Formula & Symmetry & Functional & Heat of formation [eV/atom] \\
\hline
WFeRh$_{2}$ & I4/mmm, #139 & r2SCAN & -0.17 \\